Calculations on Si hopping along O-Si⁴⁺-O at a Si(110)/SiO2 interface, model C (around 1: Si-O-Si 123° and 144°) at +3.2% strain with r²SCAN (CP2K, relaxed, arrangements: 3) yield a formation energy relative to the atom in crystalline Si of 3.34 eV.
With r²SCAN (CP2K, on a learned potential's structure, spin orbit: False), we obtain for the As atom moving along O-Si⁴⁺-O around site no. 14 (Si-O-Si bridges of 139° and 118°) at the interface between Si(111) and SiO₂ in structural model A under a strain of +0.1% a formation energy relative to the atom in crystalline Si of 3.78 eV.
Calculations on the Ge diffusion step along Si⁰–Si²⁺–O for entry 38 of Si(001)–SiO₂ interface model A (Si–Si separation of 2.34 Å, Si–O–Si angle of 143 degrees) with HSE06 (VASP, on a learned potential's structure, mesh: 2) yield a formation energy relative to the atom in crystalline Si of 5.20 eV.
Calculations on interfacial O in Si(111)/SiO₂ (hop path Si⁰→Si³⁺→O, model E, entry #50, r(Si–Si) = 2.34 Å, θ(Si–O–Si) = 136°) with HSE06 (VASP, on relaxed structures, arrangements: 3) yield a formation energy relative to the atom in crystalline Si of -0.77 eV.
Calculations on Sb moving from one O to the next past their shared Si⁴⁺ in model A of non-crystalline SiO₂ (around site 53, with Si-O-Si angles of 132° and 145°) with r²SCAN (VASP, on a learned potential's structure) yield a formation energy relative to the atom in crystalline Si of 1.84 eV, an energy change in the hop of 0.950 eV and a migration barrier of 1.71 eV.
With HSE06 hybrid DFT, we obtain for P moving from one O to the next past their shared Si⁴⁺ in model A of non-crystalline SiO₂ (around site 79, with Si-O-Si angles of 137° and 138°) a formation energy relative to the atom in crystalline Si of 2.69 eV, an energy change in the hop of -0.04 eV and a migration barrier of 1.47 eV.
Calculations on the carbon jump along the Si²⁺–O–Si⁴⁺ bridge at a rough interface between Si(001) and SiO₂ (across 26, Si–O–Si angle of 159°) with HSE06 hybrid DFT yield a formation energy relative to the atom in crystalline Si of 4.07 eV, an energy change in the hop of 0.340 eV and a migration barrier of 0.34 eV.